DFT results

When P-site S in manganese cobalt phosphide (MnCoP) (space group Pnma) (25% S-doped) is calculated with GGA-PBE, the density of states within about 0.4 eV of the Fermi level is 0.532 states/eV per atom, the spin polarisation near the Fermi level is -29.10 %, the net spin moment of the cell is 11.41 μB and the largest spin moment on one atom is 2.653 μB. We ran WC on Si-site Zn in A15 Cr3Si (12.5% Zn-doped) and found that its density of states within about 0.4 eV of the Fermi level is 0.672 states/eV per atom. We ran GGA-PBEsol on Nb4P4Se3S (space group C2) (remark: doubtful: the average over energy may be far from the value at the Fermi level itself, and can even change the other way) and found that its density of states within about 0.4 eV of the Fermi level is 0.499 states/eV per atom. We ran r²SCAN on a neutral Nb-on-Ti antisite defect (site 2 of 2) in titanium tantalum niobium carbide (Ti2TaNbC4) (space group R3m) (cell size N_atoms = 32) and found that its density of states within about 0.4 eV of the Fermi level is 0.291 states/eV per atom. When AlB2-type ZrB2 (space group P6/mmm) is calculated with GGA-PBE, the density of states within about 0.4 eV of the Fermi level is 0.098 states/eV per atom, the Drude plasma energy (mean over directions) is 4.381 eV, the Drude plasma energy (in the basal plane) is 4.454 eV, the Drude plasma energy (along c) is 4.233 eV, the resistivity times mean free path, ρλ (mean over directions) is 23.16 10⁻¹⁶ Ω m² and the resistivity times mean free path, ρλ (in the basal plane) is 22.33 10⁻¹⁶ Ω m². When Si-site In (next to 3 C) in GeSi3C3Sn (space group P3m1) (1 of 12 replaced) is calculated with DFT-LDA, the density of states within about 0.4 eV of the Fermi level is 0.090 states/eV per atom. We ran DFT-LDA on a neutral vacancy on the Y sublattice in LiYCu4 intermetallic (space group F-43m) (cell size N_atoms = 24) and found that its density of states within about 0.4 eV of the Fermi level is 0.494 states/eV per atom. We ran LAK on Ga-site Si (site 3 of 3) in Ti3Mo3Ga4 intermetallic (space group Amm2) (25% Si-doped) and found that its density of states within about 0.4 eV of the Fermi level is 0.370 states/eV per atom.